According to r2SCAN's bands fitted to HSE06's (with spin-orbit coupling), MgHgCd<sub>2</sub>S<sub>4</sub> [I-42m] has a HSE06+SOC band gap of the bands used of 2.21 eV.

At the r2SCAN's bands fitted to HSE06's (with spin-orbit coupling) level, zinc-blende GaSb (temperature: 600, bands: hse06, carriers: electrons, doping: 19) shows a HSE06+SOC band gap of the bands used of 0.55 eV.

At the r2SCAN's bands fitted to HSE06's (with spin-orbit coupling) level, MoSBr [F-43m] (temperature: 900, bands: hse06, carriers: electrons, doping: 19) shows a HSE06+SOC band gap of the bands used of 1.72 eV.

According to r2SCAN's bands fitted to HSE06's (with spin-orbit coupling), NaBaBi [P-62m] has a HSE06+SOC band gap of the bands used of 0.47 eV.